Simulation summary

Σ49 (853)[-111] symmetric tilt grain boundary in fcc Cu
functional: r2SCAN
minimum Cu–Cu separation: 2.30 Å

an O vacancy near the interface of Al2O3 on Si(001), 1.4 Å into the amorphous Al2O3 from interface 1, the upper (001) face of Si against Al2O3, at a site bonded to 2 Al + 1 Si
functional: HSE06
remark: one site in one model; this method missed its lab check
isotropic Si-29 hyperfine coupling constant of the atom with the largest spin density, charge state +1: -432.3 MHz

I2 stacking fault on (0001) in a random wurtzite Ga0.5Al0.5N alloy, no segregation
functional: r2SCAN
remark: this method missed its lab check
planar fault energy: 99.0 mJ/m²

gaseous NbO, name: niobium monoxide
functional: binary-encounter-Bethe (BEB) theory on Hartree-Fock orbitals with an ωB97M-V threshold
remark: not checked against measurements; Hartree-Fock's electronic state may differ from DFT's
ionization rate constant Kiz for Maxwellian electrons at Te = 2 eV: 9.3e-16 m³/s
ionization rate constant Kiz for Maxwellian electrons at Te = 3 eV: 4.4e-15 m³/s
ionization rate constant Kiz for Maxwellian electrons at Te = 5 eV: 1.8e-14 m³/s
ionization rate constant Kiz for Maxwellian electrons at Te = 10 eV: 6.6e-14 m³/s

amorphous SiO2 with 4.1 OH per nm², tetrakis(ethylmethylamido)hafnium adsorbed on a full inhibitor layer of bis(dimethylamino)dimethylsilane (bound by SiMe2(NMe2)2 + H* → SiC4H12N* + C2H7N; 2.1 per nm²), 1.45 nm² cell
functional: transition-state theory on ωB97M-V//r2SCAN+rVV10
remark: not checked against measurements; one patch of a glass that a learned potential made; the slab has a lower form; with estimated vibrations
log10 of the first-order rate constant for molecular desorption in s⁻¹ at 150 °C: 11.1
log10 of the first-order rate constant for molecular desorption in s⁻¹ at 250 °C: 12.9

a-In–Ga–Zn–O with cation ratio In:Ga:Zn = 1:3:2, Zn atom (neighbours O at 1.95, 1.97, 2.05 and 2.43 Å; nearest metal Ga at 2.70 Å; 1.87 Å from the defect) at an O vacancy holding one H (charge 0; as H on metal; the missing O was bonded to 2 Ga and 1 Zn; nearest metals Ga at 1.7 Å, Zn at 1.9 Å, Ga at 1.9 Å, Ga at 2.9 Å and Zn at 3.5 Å)
functional: r2SCAN
remark: a learned potential made the glass; this form is never the stable one in HSE06
l = 0 component of the spin population in the atom's PAW augmentation sphere: 0.036 electrons
α minus β p-electron population in the atom's PAW sphere: 0.048 electrons
d-projected spin population within the atomic PAW sphere: 0.018 electrons

wurtzite AlN with Zn on 25% of the cation sites and Zr on 25% of the cation sites, stress-free, one quasi-random Al24Zn12Zr12N48 cell, single domain
functional: r2SCAN
remark: the same calculation in r2SCAN+rVV10 missed its lab check
piezoelectric coefficient d33: 22.3 pm/V
piezoelectric coefficient d31: -8.0 pm/V
piezoelectric coefficient d15: -3.3 pm/V
thin-film piezoelectric coefficient d33,f along c, substrate-clamped: 12.92 pm/V

SiBrCl* → SiBr* + Cl* on the Si-terminated TaSi2(10-12) surface
functional: rev-vdW-DF2
remark: not checked against measurements
energy of reaction with all species adsorbed separately: -0.77 eV

gaseous IrI, name: iridium monoiodide
functional: B2GP-PLYP-D3(BJ)//ωB97X-D3(BJ)
remark: not checked against measurements; includes a large, rough spin-orbit shift; spin-contaminated; probably a little low, as the bonds to iodine come out too short
vertical electron affinity (VEA): 1.64 eV

SiH(OH)2–OSiH3 + F⁻ reaction in water (Si–O cleavage, cluster model of HSQ), extra explicit waters: 3, etchant: 1 M, mechanism: associative
functional: PBE0-D3(BJ)/SMD//B3LYP-D4
remark: this method missed its lab check; the change with temperature is unreliable
base-10 logarithm of the per-bond Eyring rate in s⁻¹ at 80 °C and an etchant concentration of 1 mol L⁻¹: 3.5

hydroxylated m-HfO2(001) at a bridging OH coverage of 7.6 nm⁻², surface Hf atom (bonded to 6 O, and to Cl of the adsorbate; 1.1 Å below the adsorbate-free surface's top heavy atom) beside reacted SiMe3Cl (split into C3H9Si (on O) and Cl (on Hf)), coverage 0.95 × 10¹⁴ cm⁻²
functional: r2SCAN+rVV10
remark: other products may be lower
min. Hf-O bond distance: 2.00 Å
maximum Hf–O bond length: 2.29 Å
d(Hf–Cl_ads): 2.55 Å

an extra H atom in amorphous TiSi, in one cell, at the most stable site, with nearby atoms Ti 1.86, Ti 1.86, Ti 1.90, Ti 1.91 Å away
functional: r2SCAN
remark: a learned potential made the glass
AIM charge of H: -0.69 e
estimated partial volume per H atom: 1.3 Å^3
maximum host-atom displacement d_max (found for titanium): 0.19 Å

aqueous oxidation of the Si-H bond of Si(OSiH3)3-H (a cluster model of silicon's native oxide) by HO2⁻, 3 additional explicit water molecules, 1 M etchant, stepwise oxidation
functional: r2SCAN-D4/SMD//B3LYP-D4
remark: this method missed its lab check
G(reactant complex) − G(separated reactants) at 25 °C: 25.1 kJ mol⁻¹
ΔG‡(TS1) vs. separated reactants (Si–O formation, 25 °C): 30.2 kJ mol⁻¹
ΔG of the adduct intermediate with respect to the separate reactants at 25 °C: -1.9 kJ mol⁻¹
Gibbs energy at 25 °C of the second activated complex (formation of H–O, scission of Si–H and O–O, transfer of hydrogen) taking the separated reactants as zero: 13.0 kJ mol⁻¹
Gibbs free energy of the product complex relative to the separated reactants at 25 °C: -459.8 kJ mol⁻¹

Sn-doped tetragonal ZrO2 (P42/nmc) with 3.12% of the cation sites substituted, zero pressure, one Zr31SnO64 SQS
functional: r2SCAN+rVV10
remark: this method missed its lab check
direction-averaged clamped-strain static permittivity: 50.8
lowest principal clamped static permittivity ε^S: 19.2
intermediate principal component of the static permittivity tensor (clamped): 64.0
maximum principal static dielectric constant, strain-clamped: 69.1

gallium(III) arsenide (space group P6_3mc, #186), slip by [0001] on (10-10), glide plane in the 2.31 Å interlayer gap
functional: LDA on r2SCAN geometries
remark: not checked against measurements; the true top may lie between two points
unstable stacking-fault energy, relaxed only along the normal: 1346 mJ/m²

Ni(CO)⁻ + C2H4⁺ ion-pair channel of gas-phase Ni(C2H4)(CO) under electron impact
functional: B2GP-PLYP-D3(BJ)//ωB97X-D3(BJ)
remark: not checked against measurements
thermochemical threshold at 0 K: 11.38 eV

cation-anion co-doped bulk Al0.67Sc0.33N in the graphite-like hexagonal phase (sheets held planar, Ca replacing 8.33% of cations and O replacing 8.33% of anions), zero pressure, one Al28Sc16Ca4N44O4 SQS
functional: r2SCAN
remark: not checked against measurements
cell length a: 3.478 Å
cell length c: 4.377 Å

beta-silicon nitride (space group P6_3/m, #176), antisite N on the Si sublattice, net spin moment: 1 μB for charge +2, 0 μB for charge +1
functional: r2SCAN
remark: a lower electronic state was found; one vibration describes it poorly; one charge would lose its carrier to a band; from an extrapolated curve; such values missed their lab check
mean number of phonons emitted (Huang–Rhys factor) on relaxing in charge state +2 from the charge +1 geometry: 38

silicon, Tc interstitial, charge -1, spin 1, about Td symmetry, nucleus: Si with 4 Si at 2.36 Å, 6.08 Å from the atom with the most spin, mean of 24 alike
functional: DD-PBE0 on HSE06 geometries
remark: sensitive to the k-mesh; the isotropic part lacks core polarization
²⁹Si a_iso: -3.53 MHz
anisotropic ²⁹Si hyperfine constant b (A∥ = a + 2b): -0.31 MHz

ZrO2:Mg (Pca2₁, 3.12% cation-site substitution, 1.56% of O sites vacant for charge balance), εxx = εyy = -3% referred to the polar phase's (001) plane, this phase's own lowest-energy orientation, one SQS realization, Zr31MgO63
functional: r2SCAN
remark: not checked against measurements
pseudocubic lattice parameter, shortest axis: 4.918 Å
bpc (apc ≤ bpc ≤ cpc): 5.119 Å
longest pseudocubic lattice parameter: 5.336 Å

Ta(NH2)Br2* dissociation to Ta(NH)Br2* + H* over ε-TaN(10-11) with N termination
functional: harmonic transition-state theory on rev-vdW-DF2
remark: this method missed its lab check on barriers
200 °C forward rate constant, log10(k/s⁻¹): 5.3
300 °C forward rate constant, log10(k/s⁻¹): 6.6
400 °C forward rate constant, log10(k/s⁻¹): 7.5
log10 of the reverse rate coefficient in s⁻¹ per surface site at 300 °C, for unit coverages of the reacting species: -6.9

the gas-phase ligand exchange Rh(CH2CHCHCH2)Cp + Al(CH3)3 → Rh(CH2CHCHCH2)(CH3) + Al(CH3)2Cp
functional: PBE0-D3(BJ)//ωB97X-D3(BJ)
remark: not checked against measurements
H(TS) − ΣH(isolated starting reactants) at 298 K for step 1 of 2 on the singlet path: 57.4 kJ mol⁻¹

wet-etch reaction in which HF in water breaks the Si-Si bond of silicon modeled as a Si(SiH3)(OH)F-SiH3 cluster, extra explicit waters: 3, etchant: 1 M, mechanism: associative
functional: ωB97M-V/SMD//B3LYP-D4
remark: this method missed its lab check
ΔG‡ at 25 °C (maximum rise in G from the reactants or any prior minimum): 74.7 kJ mol⁻¹
base-10 logarithm of the per-bond Eyring rate in s⁻¹ at 25 °C and an etchant concentration of 1 mol L⁻¹: -0.3
log_10 of the per-bond second-order Eyring rate constant (M⁻¹ s⁻¹) at 25 °C in the dilute limit: -0.3

planar-constrained hexagonal h-AlN with 8.33% of the cations replaced by Gd, +1% biaxial strain relative to the wurtzite phase's (0001) plane, one Al44Gd4N48 SQS cell
functional: LDA
remark: not checked against measurements
cell length a: 3.183 Å
cell length c: 4.434 Å